compound & symmetry & system & theory & remark & E$_{surf}$ [J/m^2] \\
\hline
CaLa2Pt2 & P4/mbm & (100) surface, 7.9 Å film & PET-MAD-S 1.6 (machine-learned potential) & - & 0.73 \\
FePt2 & I41/amd & (001) surface, 17.2 Å film & MEAM (force field) & - & 2.69 \\
Mg$_{4}$In$_{2}$N(110) slab & I4$_{1}$/amd & 7.7 Å thick layer & LDA & doubtful: it includes the strain energy of another functional's geometry & 1.06 \\
TiCuAl(11$\bar{2}$0) slab & P$\bar{6}$m2 & 10.5 Å thick layer & vdW-DF-C09 & doubtful: it includes the strain energy of another functional's geometry & 2.31 \\
Sc2Pt4AlSi & Amm2 & (010) surface, 5.3 Å film & r2SCAN & - & 1.88 \\
ZnO(100) slab & Pnma & 8.5 Å thick layer & LDA & doubtful: it includes the strain energy of another functional's geometry & 0.79 \\
Ag$_{2}$TeS$_{2}$Se(010) slab & Cmc2$_{1}$ & 4.2 Å thick layer & HSE06 & - & 0.07 \\
BaBi$_{2}$O$_{6}$(10$\bar{1}$1) slab & P$\bar{3}$1m & 3.7 Å thick layer & HSE06 & - & 0.66 \\
Mn$_{2}$Ge(10$\bar{1}$0) slab & P6$_{3}$/mmc & 14.2 Å thick layer & HSE06 & doubtful: it includes the strain energy of another functional's geometry & 0.60 \\
USiS(100) slab & P4/nmm & 3.7 Å thick layer & LDA & doubtful: it includes the strain energy of another functional's geometry & 1.57 \\
La$_{3}$BiS$_{2}$(11$\bar{2}$0) slab & P$\bar{3}$m1 & 4.3 Å thick layer & PET-OMAD-S (machine-learned potential) & - & 0.72 \\
Mg$_{2}$PdSn$_{2}$(101) slab & I4$_{1}$/amd & 9.1 Å thick layer & LDA & doubtful: it includes the strain energy of another functional's geometry & 0.78 \\
CuSn2GaO4 & C2/m & (100) surface, 16.9 Å film & r2SCAN & - & 0.26 \\
Cs$_{2}$LiIrBr$_{6}$(11$\bar{2}$0) slab & P$\bar{3}$m1 & 7.4 Å thick layer & LDA & doubtful: it includes the strain energy of another functional's geometry & 0.17 \\
Sc$_{2}$CuGa$_{2}$(100) slab & P4/mbm & 12.9 Å thick layer & LDA & doubtful: it includes the strain energy of another functional's geometry & 1.93 \\
CdSiN2 & Pna21 & (010) surface, 10.0 Å film & r2SCAN & - & 1.92 \\
BaScIrO$_{6}$(11$\bar{2}$0) slab & P312 & 8.0 Å thick layer & r²SCAN+rVV10 & - & 0.87 \\
Tm2Au2In & P4/mbm & (100) surface, 3.9 Å film & PBEsol & - & 1.08 \\
Ca4Pt3 & R-3m & (10-11) surface, 4.1 Å film & r2SCAN & - & 0.78 \\
KGdS$_{2}$(11$\bar{2}$0) slab & R$\bar{3}$m & 8.1 Å thick layer & SevenNet-0 (machine-learned potential) & - & 0.64 \\
In$_{5}$P$_{2}$AsSb$_{2}$(100) slab & Imm2 & 4.4 Å thick layer & PET-OMat-S (machine-learned potential) & - & 0.34 \\
Ir$_{3}$Ni(110) slab & P4/mmm & 7.6 Å thick layer & vdW-DF-cx & doubtful: it includes the strain energy of another functional's geometry & 3.60 \\
Al$_{2}$Te$_{3}$(010) slab & Cc & 19.0 Å thick layer & LAK & doubtful: it includes the strain energy of another functional's geometry & 0.36 \\
CuBiS$_{2}$(010) slab & Fdd2 & 9.7 Å thick layer & MACE-MPA-0+D3(BJ) (machine-learned potential) & doubtful: the cells may differ in a second way, such as a distortion that only some of them made, so their differences needn't come from the stated change & 0.42 \\